Computed values

compound & space group & functional & calculated band-gap energy [eV] \\
\hline
HfVSn & #139 & r2SCAN+D3(BJ)-ATM+SOC & 0.0 \\